Simulation summary

- the gas-phase dissociative ionization e⁻ + SiH3(OAc) → SiH3 + OAc⁺ (rearranged) + 2 e⁻: r²SCAN-D4//ωB97X-D3(BJ) (remark: not checked against measurements) 0 K thermochemical limit for the reaction 12.38 eV
- gas-phase electron–SiOF(OH) collision process yielding the SiO(OH)⁺ fragment ion, a neutral F atom and 2 free electrons: ωB97M-V//ωB97X-D3(BJ) (remark: not checked against measurements) 0 K thermochemical limit for the reaction 15.40 eV
- gas-phase dissociative electron attachment e⁻ + Ta(NMe2) → Ta⁻ + NMe2: CCSD(T)//ωB97X-D3(BJ) (remark: not checked against measurements; an atom's spin-orbit lowering may be too small) 0 K thermochemical limit for the reaction 3.58 eV
- gas-phase dissociative electron attachment e⁻ + Si(vinyl)Cl → Si(vinyl)⁻ + Cl: r²SCAN-D4//ωB97X-D3(BJ) (remark: not checked against measurements) 0 K thermochemical limit for the reaction 3.16 eV
- the gas-phase dissociative ionization e⁻ + SO2F → SOF⁺ + O + 2 e⁻: PBE0-D3(BJ)//ωB97X-D3(BJ) (remark: not checked against measurements) 0 K thermochemical limit for the reaction 13.64 eV
- gas-phase ion-pair dissociation e⁻ + LaBr$_{2}$(NH$_{2}$) → LaBr(NH$_{2}$)⁺ + Br⁻ + e⁻: PBE0-D3(BJ)//ωB97X-D3(BJ) (remark: not checked against measurements) 0 K thermochemical limit for the reaction 6.83 eV
- gas-phase dissociative electron attachment e⁻ + SiMeI → SiI⁻ + CH3: B2GP-PLYP-D3(BJ)//ωB97X-D3(BJ) (remark: not checked against measurements) 0 K thermochemical limit for the reaction 1.50 eV
- dissociative electron attachment to gas-phase CHF$_{2}$CN yielding F⁻ and CHFCN, parent molecule: difluoroacetonitrile: B2GP-PLYP-D3(BJ)//ωB97X-D3(BJ) (remark: not checked against measurements) 0 K thermochemical limit for the reaction 1.14 eV
- gas-phase ion-pair dissociation e⁻ + ZrCl$_{2}$(OH)$_{2}$ → ZrCl(OH)$_{2}$⁺ + Cl⁻ + e⁻: ωB97M-V//ωB97X-D3(BJ) (remark: not checked against measurements) 0 K thermochemical limit for the reaction 8.34 eV
- gas-phase dissociative electron attachment e⁻ + SnMe2(NMe2) → SnMe2⁻ + NMe2: r²SCAN-D4//ωB97X-D3(BJ) (remark: not checked against measurements) 0 K thermochemical limit for the reaction 0.69 eV
- ionizing collision of an electron with a free MoClBr$_{2}$ molecule producing MoBr$_{2}$ + Cl⁺ + 2e: PBE0-D3(BJ)//ωB97X-D3(BJ) (remark: not checked against measurements) 0 K thermochemical limit for the reaction 16.89 eV
- gas-phase ion-pair formation e⁻ + VO(OMe) → VO⁺ + OCH3⁻ + e⁻: CCSD(T)//ωB97X-D3(BJ) (remark: not checked against measurements; some of this molecule's thresholds have a large triples correction) 0 K thermochemical limit for the reaction 9.84 eV
- gas-phase dissociative electron attachment e⁻ + Rh(Me-amd)(C2H4)2 → Rh(C2H4)2⁻ + Me-amd, Me-amd: N,N'-dimethylacetamidinato: r²SCAN-D4//ωB97X-D3(BJ) (remark: not checked against measurements) 0 K thermochemical limit for the reaction 2.13 eV
- gas-phase dissociative ionization e⁻ + Mo(NtBu)H → MoH⁺ + NtBu + 2 e⁻: CCSD(T)//ωB97X-D3(BJ) (remark: not checked against measurements; a large triples correction) 0 K thermochemical limit for the reaction 11.98 eV
- gas-phase dissociative electron attachment e⁻ + As(vinyl)2 → As(vinyl) + C2H3⁻: CCSD(T)//ωB97X-D3(BJ) (remark: not checked against measurements) 0 K thermochemical limit for the reaction 2.36 eV
- dissociative electron capture by gaseous MnO$_{2}$Cl to give MnOCl⁻ and atomic oxygen: PBE0-D3(BJ)//ωB97X-D3(BJ) (remark: not checked against measurements; a ground state's spin is unsure) 0 K thermochemical limit for the reaction 0.71 eV